Simulation summary

| compound | symmetry | system | theory | remark | result | observed |
|---|---|---|---|---|---|---|
| trigonal Ru4Co7Ni | No. 156 | Pt_Ru center (site 4 of 4), 25% Pt doping | r2SCAN | - | density of states within about 0.4 eV of the Fermi level 0.961 states/eV per atom; spin polarisation near the Fermi level -27.29 %; net spin moment of the cell 13 μB; largest spin moment on one atom 1.953 μB | - |
| orthorhombic HfZrCuSi4 | No. 63 | - | MACE-MPA-0 (machine-learned potential) | - | lowest optical phonon at the zone centre (negative if imaginary) 70.35 cm⁻¹ | - |
| tetragonal Tl2CdGeS4 | No. 121 | - | PBEsol | - | bulk modulus 34 GPa | - |
| rhombohedral Na4RuH6 | No. 167 | Rh_Ru center, sublattice concentration 1/4 | HSE06 | - | computed widest gap near the Fermi level 2.761 eV; computed gap between filled and empty levels 0.000 eV | - |
| trigonal Sn5Ge7 | No. 143 | In_Sn center (next to 1 Ge and 3 Sn), sublattice concentration 1/15 | HSE12 | - | density of states within about 0.4 eV of the Fermi level 0.106 states/eV per atom | - |
| orthorhombic TiW2AgAl5(010) slab | No. 42 | 20.2 Å thick | SG4 | doubtful: it includes the strain energy of another functional's geometry | surface energy 1.95 J/m² | - |
| tetragonal BaSr3Pd | No. 107 | - | PBEsol | - | lowest optical phonon at the zone centre (negative if imaginary) 55.23 cm⁻¹ | - |
| orthorhombic TiIr(010) slab | No. 63 | 4.1 Å thick | r²SCAN+SOC | - | computed band gap 0.00 eV | bulk TiIr (phase not stated): band gap = 0 eV (a metal, no gap) |
| tetragonal ordered NbCoSi0.5Ge0.5 | No. 115 | - | HSE06 | - | shear modulus (Hill average) 120.2 GPa; Young's modulus (Hill average) 303.3 GPa; energy of mixing from NbCoGe and NbCoSi in the F-43m structure 1.088 meV/atom; Poisson's ratio (Hill average) 0.262; longitudinal speed of sound in a polycrystal 6.976 km/s; transverse speed of sound in a polycrystal 3.962 km/s | - |
| trigonal Hf2TiSe3Te3 | No. 156 | neutral V_Te center (site 3 of 3), supercell of 36 atoms | LDA | - | density of states within about 0.4 eV of the Fermi level 0.402 states/eV per atom | - |
| La2Pd2O5 | P42/m | Au substituting for Pd, 1 in 8 | PBEsol | - | net spin moment of the cell 1 μB; largest spin moment on one atom 0.363 μB | - |
| tetragonal TiPd2Zn3(110) slab | No. 99 | 4.5 Å thick | r2SCAN | - | surface energy 1.23 J/m² | - |
| orthorhombic MgSn2O5 | No. 36 | neutral V_O center (site 4 of 5), supercell of 32 atoms | PBEsol | doubtful | computed widest gap near the Fermi level 0.974 eV | - |
| Sr2Pd3AlSi4 | C222 | Pt substituting for Pd (5-fold site), 1 in 9 | MACE-MPA-0 (machine-learned potential) | - | substitution energy -0.67 eV | - |
| tetragonal NbMo4Pt2Cu | No. 115 | neutral Nb_Pt center, supercell of 32 atoms | HSEsol | - | density of states within about 0.4 eV of the Fermi level 0.570 states/eV per atom | - |
| orthorhombic ordered Mo0.5W0.5Te2 | No. 31 | - | r²SCAN+SOC | doubtful: it includes the strain energy of another functional's geometry | energy of formation -0.19 eV per atom | - |